Compound & Case & Theory & Remark & Stable charge with the Fermi level at the VBM of amorphous InGaZnO4 [e] & Stable charge with the Fermi level at the CBM of amorphous InGaZnO4 [e] \\
\hline
oxygen vacancy with incorporated hydrogen near the interface of amorphous SiO₂ on amorphous InGaZnO₄, model 2 & distance from interface 2 into the amorphous InGaZnO₄: 3.4 Å & HISS & one site in one model; shallow levels aren't counted; the passivant doesn't stay bonded at the defect; includes a wider rearrangement of the stack; its depth differs with its charge & 3 & 1 \\